Simulation summary

DFT (r2SCAN) predicts that GeAs2O7 in P21 has a ρ of 4.22 g/cm^3, an E_hull (compound itself excluded from the hull) of 15 meV/atom and a crystal binding energy relative to isolated atoms of 4.30 eV atom⁻¹.
DFT (r2SCAN) gives Ca7BeNb8F48 in P1, no. 1 a formation energy of -3.56 eV atom⁻¹.
DFT (r2SCAN) predicts that the (0001) surface of Zr4C3S in P6_3/mmc, no. 194 has an E_surf of 1.51 J/m².
DFT (r2SCAN) predicts that sodium indate in R-3m, no. 166 has a rigidity modulus of 64 GPa and an elastic modulus of 159 GPa.
DFT (r2SCAN) gives Sc3GeS2 in I4/mmm, no. 139 a volume per atom of 18.9 A^3/atom.
DFT (r2SCAN) predicts that TbSiSe3 in R-3 has a bulk modulus of 20 GPa.
DFT (r2SCAN) gives NaAg2Mg2Ga3S8 in P2, no. 3 a bulk modulus of 59 GPa.
r2SCAN+rVV10 predicts that Ca4Ge2S3 in P-3m1, no. 164 has a formation energy of -1.84 eV atom⁻¹.
DFT (r2SCAN) gives Zr3InN in Cmcm, no. 63 a bulk modulus of 134 GPa.
DFT (r2SCAN) gives Li2Ba2Sr2Sc2HfO8Te2 in I4/mmm, no. 139 a volume per atom of 17.2 A^3/atom.
hybrid DFT (HSE06) gives plumbic oxide in P-3m1, no. 164 a theoretical Eg (direct) of 1.80 eV.
a learned potential, on a structure that the potential relaxed and DFT didn't predicts that CoRuSiP in Pmn2_1, no. 31 has a volume after relaxation with a machine-learning interatomic potential instead of DFT of 12.35 A^3/atom, a ΔEf with both energy and relaxation from an ML potential instead of DFT of -0.592 eV atom⁻¹ and a ML-potential decomposition energy (negative if stable, structure relaxed by the potential and not by DFT) of 32 meV/atom.